Computed values

Within r2SCAN+rVV10, the etch step (*N)2(*NH)SiH + HF(g) + H2O(g) → (*N)(*NH)SiHF + *NH + H2O(g) (HF breaking the Si-N back bond (to *N), with H2O as the proton's relay) on Si-H/NH-terminated β-Si3N4(0001) at 6.0 and 6.0 nm⁻² respectively (1.50 nm² cell) is found to have a computed HOMO–LUMO gap of the thin slab before the step, including surface states of 4.52 eV and a computed thin-slab band gap including surface states after the reaction step and removal of any gaseous product of 4.53 eV.
The etch step (*O)SiF3 + CF2(g) → SiF3-CF2-*O (CF2 inserting into the Si-O back bond; once the site has reacted with 2 HF) on a-SiO2 with F at an areal density of 4.1 × 10¹⁴ cm⁻² (at a site with one Si that starts bonded to F at 1.56, F at 1.57, F at 1.57 and O at 1.60 Å, whose 1.60 Å bond breaks, 1.45 nm² cell) was studied in HSE06-D3(BJ)//r2SCAN+rVV10 (remark: one edge is a state of the slab's back; one patch of a glass that a learned potential made; one site of one small amorphous model; the surface is metastable, as it has a lower form), where its computed HOMO–LUMO gap of the thin slab before the step, including surface states equals 7.71 eV, its slab valence band maximum (VBM) including surface states, relative to vacuum, before reaction equals -9.67 eV, its lowest unoccupied level of the slab relative to the vacuum level before reaction equals -1.96 eV and its computed energy gap E_g of the thin slab with its surface states after reaction, before product desorption equals 7.59 eV.
The reaction Si-H* + Al(acac)3 → Si-Al(acac)2* + Hacac (ligand exchange on a hydrogen-ended surface) on Si(100)-(2×1), with one H on each dimer atom (1.18 nm² cell) was studied in HSE06-D3(BJ)//r2SCAN+rVV10 (remark: crowded by its periodic images; its k-points omit Γ, so the gap may be too wide), where its computed E_LUMO − E_HOMO of the thin slab in the TS configuration (surface states counted) equals 2.09 eV.